First-principles data

Task: estimate the CCSD(T)//PBE0-D3(BJ) result for the gas-phase reaction ZnH(OSiMe3) → Zn + SiMe3(OH) (remark: not checked against measurements).
Answer: HTS − H_reactants at 298 K, single step 276.8 kJ/mol

Q: What does rev-vdW-DF2//r2SCAN+rVV10 give for the reaction [C4H10O3Si]H* + Ru(EtCp)2 → [C4H10O3Si]Ru(EtCp)* + EtCpH (Ru(EtCp)2 = bis(ethylcyclopentadienyl)ruthenium) at a full inhibitor layer of butyltrihydroxysilane (bound by Si(nBu)(OH)3 → SiC4H11O3* + H*; 2.8 per nm²), less one molecule per cell, on methylated amorphous SiO2 (a model of SiOCH), with 2.8 Si-CH3 and 1.4 OH per nm² (1.45 nm² cell) (remark: not checked against measurements; an unconfirmed saddle; one patch of a glass that a learned potential made; the slab may have a lower form)?
A: The apparent activation energy relative to the separated reactants is 1.02 eV and the barrier height measured from the adsorbed state is 1.83 eV.